DFT results

Calculations on BaLi4As2 (R-3m, #166) with HSEsol yield a theoretical bandgap energy of 1.19 eV. Calculations on Pd2AgSn (Pmmm, #47) with DFT (PBEsol) yield a density of states N(E) averaged over approximately EF ± 0.4 eV of 0.473 states/eV per atom. With DFT (PBEsol), we obtain for CuNi5Zn2 (I4/mmm, #139) (on the lattice of CuNi5Al2) a density of states N(E) averaged over approximately EF ± 0.2 eV of 1.088 states/eV per atom, a spin polarisation near the Fermi level of -22.37 % and a largest local magnetic moment (spin contribution) of 0.291 μ_B. With r2SCAN meta-GGA, we obtain for CrGaBr2F (P4/mmm, #123) (spins ferromagnetic) a net magnetization of 0.80 Bohr magnetons per atom. With PBEsol+D3(BJ), we obtain for NOClF4 (I4cm) (at 1 GPa) a volume of 13.0 Å^3/atom. Calculations on Cd3Hg2S4Te (Imm2, #44) with DFT (PBEsol) yield a volume of 26.8 Å^3/atom. With PET-OMat-S (machine-learned potential), we obtain for U3Si (Pm-3m) a total energy with respect to the Fmmm structure of 27.12 meV/atom. Calculations on Cr5Ir (P4/mmm) (+1.5% biaxial strain in the (001) plane) with DFT (PBEsol) yield a density of states N(E) averaged over approximately EF ± 0.2 eV of 1.023 states/eV per atom, a spin polarisation near the Fermi level of 6.27 %, a largest local magnetic moment (spin contribution) of 0.677 μ_B, an atomic orbital magnetic moment (most magnetic element) of 0.002 μ_B, an E_strained − E_unstrained of 6.598 meV/atom and a mean in-plane normal stress in the tension-positive convention of 5.647 GPa.